Calculated properties

- SiH$_{2}$ on the Si-terminated (111) surface of CoSi$_{2}$: RPBE//rev-vdW-DF2 (remark: the same calculation in rev-vdW-DF2 missed its lab check) ΔE$_{form}$ (ref. SiH$_{4}$(g) and H$_{2}$(g)) -0.43 eV
- interstitial Cl in a non-crystalline In-Ga-Zn mixed oxide (In:Ga:Zn = 2:1:2 by moles of metal), at a site where it rests at charge -1 as a chloride ion, with Cl bonded to Zn at 2.45 Å, In at 2.58 Å, Zn at 2.63 Å, In at 2.76 Å, Fermi level at the conduction band minimum, against ½Cl2: HSE06 (relaxed in HSE06) (remark: a learned potential made the glass; not checked against measurements; one site in one model) formation energy of the defect in the -1 charge state -0.44 eV